Simulation summary

We ran DFT-r2SCAN on the (010) face of orthorhombic Ru6 Si1 V5 [Cmmm] (12.7 Å film) and found that its D(E) averaged from about 0.2 eV below to about 0.2 eV above E_F is 0.940 states/eV per atom.

We ran DFT-r2SCAN on Cr3PtAu4 [Cmmm] (remark: not the ground state) and found that its avg. distance from Au to its 12 NNs is 2.880 angstrom.

When the (10-10) surface of Zr3RhNi2Ga3 [P-62m] (6.0 Å film) is calculated with r2SCAN+rVV10, the γ_surf is 2.57 J/m².

When tetragonal Au1 Cu1 Ir6 Y8 [I4/mmm] is calculated with PET-OMat-S (machine-learned potential), the VRH shear modulus G is 35.77 GPa, the isotropic Young's modulus in the Voigt–Reuss–Hill (VRH) scheme is 96.78 GPa, the ω_max(Γ) of the simulation cell is 220.8 cm^-1, the energy of mixing ΔE_mix (reference states: Y₄Ir₃Au and Y₄Ir₃Cu, both in space group P4/mmm) is 2.303 meV/atom, the Hill-averaged Poisson ratio is 0.353 and the polycrystalline longitudinal elastic wave velocity v_l is 3.841 km s⁻¹.

When the (100) face of tetragonal Co1 P2 Sr1 V1 [I4̄m2] (7.6 Å film) is calculated with HLE17, the magnetic moment per atom is 0.54 μ_B/atom.

When indium vanadate-V is calculated with PBEsol+DMFT, the maximum dynamically screened moment of a d shell in the paramagnetic state is 0.012 μB and the maximum equal-time d-shell moment is 1.453 μB.

We ran MGGAC on the (100) surface of SrNi2Sb2 [P4/nmm] (8.9 Å film) and found that its vacuum work function is 4.02 eV.

We ran DFT (LDA) on a Bi atom occupying a S lattice site (site 2 of 2) in 4H-zinc sulfide [P6₃mc] (1 in 16) (remark: doubtful: the moment doesn't fit the electron count, so bands are partly filled on this k-mesh) and found that its net spin magnetization integrated over the cell is 0.523 μB and its maximum atom-resolved spin moment is 0.206 μB.